Computed values

V_O + 2H defect close to the β-Ga₂O₃(-201)/amorphous Al₂O₃ interface, within non-crystalline Al₂O₃, 0.7 Å from interface no. 2 by r2SCAN meta-GGA (remark: one site in one model; not checked against measurements) → binding energy (positive if bound) relative to 2 separate atoms of interstitial H 4.3 Å into the β-Ga2O3 (Fermi level at the CBM of β-Ga2O3) 1.65 eV